First-principles data

- Ge7Si3 (R3m): SevenNet-l3i5 (machine-learned potential) (remark: without LO-TO splitting) highest-frequency Γ mode without LO–TO splitting 417 1/cm
- RuSi (P-6m2): PBE (remark: without LO-TO splitting) highest-frequency Γ mode without LO–TO splitting 382 1/cm
- tetragonal ordered Al$_{0.5}$Ga$_{0.5}$ (#123): MACE-MPA-0 (machine-learned potential) (remark: without LO-TO splitting) highest-frequency Γ mode without LO–TO splitting 218 1/cm
- gamma-TiAl, uniaxial strain ε = +1% along [100]: EAM (force field) (remark: without LO-TO splitting) highest-frequency Γ mode without LO–TO splitting 410 1/cm
- GaBP2 (R3m), +2% biaxial strain in the (0001) plane: PET-OMAD-S (machine-learned potential) (remark: without LO-TO splitting) highest-frequency Γ mode without LO–TO splitting 710 1/cm
- rhombohedral InGaZnO$_{4}$ (#160), +1.2% biaxial strain parallel to (0001): PBEsol (remark: without LO-TO splitting) highest-frequency Γ mode without LO–TO splitting 624 1/cm
- Ga4TeSe2S (P3m1), -1.5% biaxial strain in the (0001) plane: PET-MAD-S 1.6+D3(BJ) (machine-learned potential) (remark: without LO-TO splitting) highest-frequency Γ mode without LO–TO splitting 334 1/cm
- trigonal In$_{2}$NP (#156): r2SCAN (remark: without LO-TO splitting) highest-frequency Γ mode without LO–TO splitting 497 1/cm